Computed values

- orthorhombic K3Ag2F7 (space group Ccce, No. 68), neutral V_F (site 2 of 3), 24-atom cell, from the pure elements: HSE06 hybrid DFT (remark: doubtful: it includes the strain energy of another functional's geometry) formation energy E_f 2.02 eV
- Pb7Se3Te4 (space group P1), neutral Te vacancy (site 1 of 4), 42-atom cell, from the pure elements: AM05 (remark: doubtful: it includes the strain energy of another functional's geometry) formation energy E_f 2.07 eV
- trigonal Mg3Y3PdCuAl (space group P3, No. 143), neutral Mg_i, 27-atom cell, from the pure elements: PET-OMat-S (machine-learned potential) formation energy E_f 1.43 eV
- trigonal MgCd5S4Te2 (space group P3m1, No. 156), neutral V_S (site 2 of 4), 36-atom cell, from the pure elements: optB88-vdW (remark: doubtful: it includes the strain energy of another functional's geometry) formation energy E_f 2.76 eV
- triclinic NbWS4 (space group P1, No. 1), neutral W_Nb, 36-atom cell, from the pure elements: PET-OMat-S (machine-learned potential) (remark: doubtful: it includes the strain energy of another functional's geometry) formation energy E_f 0.55 eV
- tetragonal Sr3Ru4Sn4 (space group I-42m, No. 121), neutral Sr_i, 33-atom cell, from the pure elements: r2SCAN+SOC (remark: doubtful: it includes the strain energy of another functional's geometry) formation energy E_f 2.53 eV
- monoclinic TiVSn2S8 (space group C2/m, No. 12), neutral vanadium self-interstitial, 24-atom cell, from the pure elements: r2SCAN meta-GGA formation energy E_f -2.82 eV
- tetragonal LaCu2O4 (space group I41/a, No. 88), neutral V_La, 28-atom cell, from the pure elements: BEEF-vdW (remark: doubtful: it includes the strain energy of another functional's geometry) formation energy E_f 10.49 eV
- rhombohedral In3Ga2Al2P7 (space group R3m, No. 160), neutral V_Ga (site 1 of 2), 42-atom cell, from the pure elements: DFT (PBEsol) (remark: doubtful) formation energy E_f 3.14 eV
- La2YNi (space group Pnma), neutral Ni vacancy, 32-atom cell, from the pure elements: HSE06 hybrid DFT (remark: doubtful: it includes the strain energy of another functional's geometry) formation energy E_f 0.87 eV
- V2CrCo (space group P4/mmm), neutral Co-on-Cr antisite, 32-atom cell, from the pure elements: BEEF-vdW (remark: doubtful: it includes the strain energy of another functional's geometry) formation energy E_f 0.06 eV
- hexagonal In2SeS (space group P63mc, No. 186), neutral V_Se (site 1 of 2), 48-atom cell, from the pure elements: HSE06+D3(BJ) (remark: doubtful: it includes the strain energy of another functional's geometry) formation energy E_f 2.69 eV
- tetragonal MgIr4Zn2Ga (space group P4/mmm, No. 123), neutral Ga_Zn (site 2 of 2), 32-atom cell, from the pure elements: TM (remark: doubtful: it includes the strain energy of another functional's geometry) formation energy E_f -1.11 eV
- monoclinic InGa4AlSb6 (space group Pm, No. 6), neutral Al_Sb (site 5 of 6), 24-atom cell, from the pure elements: HSE06 hybrid DFT (remark: doubtful: it includes the strain energy of another functional's geometry) formation energy E_f 2.00 eV
- monoclinic BiTeO4 (space group Cc, No. 9), neutral Bi_Te (6-fold site), 24-atom cell, from the pure elements: r2SCAN meta-GGA (remark: doubtful) formation energy E_f 2.60 eV
- triclinic Ta3Nb5P8 (space group P1, No. 1), neutral V_Nb (site 1 of 3), 32-atom cell, from the pure elements: SCAN+rVV10 (remark: doubtful: it includes the strain energy of another functional's geometry) formation energy E_f 4.91 eV